First-principles data

YMn2Ge2 in I4/mmm; r²SCAN; volume: 18 Å³ per atom